crystal	space group	case	theory	remark	result
bare a-InGaZnO₄	-	etch step (*F)2(*O)2(*OH)GaF → the surface without it + GaF3(g) (GaF3 leaving; once the site has reacted with 3 HF), 1.16 nm² cell	RPBE//r2SCAN+rVV10	not checked against measurements; one patch of a glass that a learned potential made; other bonds change too; the products lie above the transition state; the saddle covers only part of the step; the saddle may be that of another motion	activation barrier 0.14 eV; overall barrier (largest rise from any state to a later one, desorption included) 2.20 eV
amorphous SiO₂ with 4.1 F/nm²	-	reaction Si* + F* + SiI4(g) → SiI* + SiFI3(g) at a top Si atom (originally bonded to 3 O and 1 F), 1.45 nm² cell	RPBE//r2SCAN+rVV10	not checked against measurements; one patch of a glass that a learned potential made	reaction energy of the ligand's uptake 0.25 eV
Si dangling bond back-bonded to three O atoms near the interface of SiO₂ on the polar (0001) and (000-1) faces of 4H-SiC	-	4.6 Å into the amorphous SiO2 from interface 1, the Si face, (0001), of 4H-SiC against SiO2, total charge 0, reaction: Si• + H2O → Si-OH + H	HISS	one path at one site in one model; not checked against measurements	energy of the initial state relative to the neutral dangling bond alone and H2O in the gas -0.08 eV; energy of the final state relative to the neutral dangling bond alone and H2O in the gas -0.68 eV
an isolated pair of neutral Sc and Pt atoms	-	lowest electronic state found	scalar-relativistic r2SCAN	-	highest occupied orbital energy (0.7 Å apart) -2.98 eV; highest occupied orbital energy (0.8 Å apart) -2.77 eV; highest occupied orbital energy (0.9 Å apart) -2.83 eV; highest occupied orbital energy (1 Å apart) -2.93 eV; highest occupied orbital energy (1.1 Å apart) -2.96 eV; highest occupied orbital energy (1.2 Å apart) -2.93 eV
zinc-blende GeSi	F-43m	Ba on Ge's site	DD-RSH-CAM	-	distance from the Ba atom to its nearest neighbour, Si (charge 0) 2.85 Å; displacement of the Ba atom from the lattice site (charge 0) 1.32 Å; distance from the Ba atom to its nearest neighbour, Si (charge -1) 3.06 Å; displacement of the Ba atom from the lattice site (charge -1) 1.30 Å; distance from the Ba atom to its nearest neighbour, Si (charge -2) 3.06 Å; displacement of the Ba atom from the lattice site (charge -2) 1.28 Å
wurtzite GaN alloyed with Mg and Ti at 8.33% and 8.33% of the cation sites, respectively	-	(0001) film at +2% biaxial strain, one quasi-random Ga40Mg4Ti4N48 cell, single domain	r²SCAN	not checked against measurements	elastic constant C11 299 GPa; elastic constant C12 105 GPa; elastic constant C13 94 GPa; elastic constant C33 298 GPa; elastic constant C44 92 GPa
reaction AlBr* + H* → Al* + HBr* on Al-terminated γ-TiAl(110)	-	-	RPBE//rev-vdW-DF2	may include the slab's own magnetism; only an estimate, as no saddle converged; the top lies below the separated reactants or products	activation barrier from the separately adsorbed reactants 2.38 eV
clean W(110) surface	-	reaction [C5H14NSi]* + Hf(NEtMe)4 → NEtMe* + [C5H14NSi]Hf(NEtMe)3* (Hf(NEtMe)4 = tetrakis(ethylmethylamido)hafnium) at a full inhibitor layer of (dimethylamino)trimethylsilane (bound by SiMe3(NMe2) → SiC5H14N* + ½ H2; 2.0 per nm²), 1.48 nm² cell, gas at 10 Pa	transition-state theory on optB88-vdW//r2SCAN+rVV10	not checked against measurements; from a constrained structure, not a true saddle; its electronic state is in doubt; the final products' energy is unknown; with estimated vibrations	log10 of the net rate per site in s⁻¹, ignoring competing reactions (150 °C) -24.7; log10 of the net rate per site in s⁻¹, ignoring competing reactions (250 °C) -21.4; log10 of the net rate per site in s⁻¹, ignoring competing reactions (350 °C) -19.1
ruthenium metal (Ru)	-	cobalt-vacancy complex (Co_Ru–Vac_Ru), in the lowest form on its migration path	PBEsol	a rival form or path lies close; this method missed its lab check	lowest principal value of the elastic dipole (positive if it expands the crystal) -17.1 eV; middle principal value of the elastic dipole (positive if it expands the crystal) -15.1 eV; highest principal value of the elastic dipole (positive if it expands the crystal) -12.3 eV
monoclinic hafnia	-	interstitial nitrogen, net spin 1 μB at charge 0 and 0 μB at charge -1	HISS	the host also self-traps holes; such values missed their lab check	emission width at 0 K (hole capture at charge -1) 0.58 eV
H atom transfer from adsorbed CH₃CHCHC to the Al-terminated Al₃Ti(110) surface, leaving CH₂CHCHC*	-	-	RPBE//rev-vdW-DF2	-	activation barrier from the adsorbed reactant 1.28 eV
Si(100)-(2×1):OH,H (1 OH + 1 H per dimer, all OH on one side of the row)	-	reaction O-H* + SiH3(NiPr2) → O-SiH3* + HNiPr2 (first ligand exchange), 1.18 nm² cell	transition-state theory on HSE06-D3(BJ)//r2SCAN+rVV10 with a CCSD(T) cluster correction	r2SCAN+rVV10 missed its lab check on barriers	log10 of the rate constant of crossing the barrier in s⁻¹ (from the adsorbed state, 100 °C) 6.3; log10 of the rate constant of crossing the barrier in s⁻¹ (from the adsorbed state, 200 °C) 7.6; log10 of the rate constant of crossing the barrier in s⁻¹ (from the adsorbed state, 300 °C) 8.4; log10 of the rate constant of crossing the barrier in s⁻¹ (from the adsorbed state, 400 °C) 8.9